Computed values

| Crystal | Symmetry | Method | Result |
|---|---|---|---|
| KCrO2 | R-3m | r2SCAN+U | calculated dE_g^dir/d ln V 2.59 eV; fractional change in magnetic moment per fractional change in volume 0.20; inverse volume compressibility 129 GPa |
| CaMg14VO16 | Pmmm | r2SCAN+U shifted to the HSE06 gap | n(0) 1.75; clamped-ion dielectric permittivity ε(∞) 3.06; refractive index at 589 nm 1.77; optical anisotropy Δn in the long-wavelength limit 0.015; Δn at 589 nm 0.018; Abbe number Vd 52 |
| BaAgVS4 | P2_1/m | r2SCAN+rVV10 | volume per atom 23.6 Å³/atom |
| WMoFeB2 | Imm2 | r2SCAN meta-GGA | 2p-projected electron count per B site in the occupied bands 2.6; barycentre of the filled part of the B 2p band referenced to the Fermi energy -4.96 eV |
| Ca2RhCu3Ga4 | P-4m2 | r2SCAN meta-GGA | 4d-projected electron count per Rh site in the occupied bands 8.5; barycentre of the filled part of the Rh 4d band referenced to the Fermi energy -2.55 eV; 3d-projected electron count per Cu site in the occupied bands 9.7; barycentre of the filled part of the Cu 3d band referenced to the Fermi energy -3.40 eV; 4s-projected electron count per Ga site in the occupied bands 1.3; barycentre of the filled part of the Ga 4s band referenced to the Fermi energy -6.46 eV |
| In2Sn2Bi | P-3m1 | r2SCAN+rVV10 | CIELAB lightness 94; a* (CIELAB colour) 0.00; b* (CIELAB color) -1; C*ab 1 |
| BaCaO2 | Pnma | r2SCAN meta-GGA | electron DOS mass mde 0.76 m0; conduction-band effective DOS at room temperature 1.7e+19 per cm³; energy of the next conduction band above the lowest one 0.27 eV; hole effective mass 1.6 m0; density of states effective mass of holes 2.2 m0; effective density of states in the valence band at room temperature 8.1e+19 per cm³ |
| ZrNb2Al5 | I4/mmm | r2SCAN meta-GGA | avg. Im ε_inter for λ from 800 to 2500 nm 34 |
| CaAgGa6 | P4/mmm | r2SCAN meta-GGA | bare plasma frequency ωpl 5.35 eV; r.m.s. Fermi speed 8.96 ×10⁵ m/s; λ × ρ0 16.5 ×10⁻¹⁶ Ω m²; smallest principal plasma frequency 3.66 eV; ħω_p (max) 6.03 eV; ρ0λ along the best axis 13.2 ×10⁻¹⁶ Ω m² |
| Ce2SbON | I-4m2 | r2SCAN meta-GGA | compression modulus 82 GPa |
| CrBrF6 | P2_1 | r2SCAN+rVV10 | volume per atom 14.4 Å³/atom |
| WCr8 | I4/mmm | r2SCAN meta-GGA | elastic stiffness C11 332 GPa; elastic stiffness C12 21.5 GPa; elastic stiffness C13 21.6 GPa; elastic stiffness C33 326 GPa; elastic stiffness C44 105 GPa; elastic stiffness C66 104 GPa |
| MnCu3 | I4/mmm | r2SCAN meta-GGA | Mn 3d contribution to N(EF) in states per eV per Mn atom 0.27; Cu 3d contribution to N(EF) in states per eV per Cu atom 0.066 |
| BaPd5In2 | Immm | r2SCAN meta-GGA | 5p-projected electron count per Ba site in the occupied bands 5.9; barycentre of the filled part of the Ba 5p band referenced to the Fermi energy -13.59 eV; 4d-projected electron count per Pd site in the occupied bands 9.4; barycentre of the filled part of the Pd 4d band referenced to the Fermi energy -2.81 eV; 5s-projected electron count per In site in the occupied bands 1.3; barycentre of the filled part of the In 5s band referenced to the Fermi energy -5.75 eV |
| Rb3NiH5 | P4/mbm | r2SCAN meta-GGA | Vzz at the Ni nucleus 0.75 ×10²¹ V/m²; EFG asymmetry (Ni) 0.74; absolute value of the nuclear quadrupole coupling constant of nickel 2.92 MHz; maximum nickel nuclear quadrupole resonance (NQR) frequency 1.59 MHz |
| Fe4Pt5Cu | P4/mmm | r2SCAN meta-GGA | bare plasma frequency ωpl 6.53 eV; r.m.s. Fermi speed 6.16 ×10⁵ m/s; λ × ρ0 8.46 ×10⁻¹⁶ Ω m²; smallest principal plasma frequency 5.58 eV; ħω_p (max) 6.96 eV; ρ0λ along the best axis 6.85 ×10⁻¹⁶ Ω m² |
| CuSiP2 | I-42d | r2SCAN meta-GGA | dip position in the reflection spectrum 580 nm; R at the reflectance dip 10 % |
| C12H10O12Pb3 | C2/c | r2SCAN+rVV10 | me* 2.90 m0 |
| BaMn4O8 | I4/m | r2SCAN+U | absolute value of the nuclear quadrupole coupling constant of manganese 10.1 MHz; maximum manganese nuclear quadrupole resonance (NQR) frequency 2.87 MHz |
| Rb2SrThSe4 | P2/m | r2SCAN+rVV10 | hole effective mass along b 0.67 m0; m* of holes at 11° from the normal to (100) 1.1 m0; hole effective mass at 11° from the c axis 2.9 m0 |
| Cs3HfF7 | Cm | r2SCAN shifted to the HSE06 gap | n(0) 1.50; clamped-ion dielectric permittivity ε(∞) 2.26; refractive index at 589 nm 1.51; optical anisotropy Δn in the long-wavelength limit 0.002; Δn at 589 nm 0.002; Abbe number Vd 86 |
| HfV3Ga2N2 | P3m1 | r2SCAN meta-GGA | net magnetization 0.00 Bohr magnetons per atom |
| CoRh5Ir4 | P4/mmm | r2SCAN meta-GGA | Vzz at the Co nucleus 3.41 ×10²¹ V/m²; EFG asymmetry (Co) 0.00; absolute value of the nuclear quadrupole coupling constant of cobalt 34.6 MHz; maximum cobalt nuclear quadrupole resonance (NQR) frequency 7.42 MHz |
| CrZn6 | Fm-3m | r2SCAN meta-GGA | fractional change in magnetic moment per fractional change in volume 1.37; inverse volume compressibility 83.3 GPa |
| Sc2CrF8 | C2/m | r2SCAN+U shifted to the HSE06 gap | principal index of refraction at λ = 589 nm with vibration direction 26° from c 1.53; refractive index along the b axis at 589 nm 1.54; refractive index for 589 nm light polarised at an angle of 13° to the a-axis 1.58 |
| Li2MnCrF6 | P1 | HSE06 hybrid DFT | calculated min. direct gap 4.45 eV |
| Co2MnTe6 | C2/m | r2SCAN+rVV10 | 5p-projected electron count per Te site in the occupied bands 4.2; barycentre of the filled part of the Te 5p band referenced to the Fermi energy -3.12 eV |
| Gd3NbO7 | P-1 | r2SCAN meta-GGA | 2p-projected electron count per O site in the occupied bands 4.9; barycentre of the filled part of the O 2p band referenced to the valence band edge Ev -2.09 eV |
| NbAl | P2_1/m | r2SCAN meta-GGA | mean Bader charge on niobium atoms 0.02 e; mean Bader charge on aluminum atoms -0.02 e |
| CuMg2GaS4 | I-42m | r2SCAN meta-GGA | Vzz at the Cu nucleus 2.08 ×10²¹ V/m²; EFG asymmetry (Cu) 0.00; absolute value of the nuclear quadrupole coupling constant of copper 11.1 MHz; maximum copper nuclear quadrupole resonance (NQR) frequency 5.54 MHz; Vzz at the Mg nucleus -0.38 ×10²¹ V/m²; EFG asymmetry (Mg) 0.00 |
| Au4BiSb | Amm2 | r2SCAN meta-GGA | optical absorption per unit volume of a small spherical particle in water between 400 and 700 nm 14 μm²/μm³; optical absorption per unit volume of a small spherical particle in water between 700 and 1350 nm 4.2 μm²/μm³ |
| LaY2Mg9 | R-3m | r2SCAN meta-GGA | net magnetization 0.00 Bohr magnetons per atom |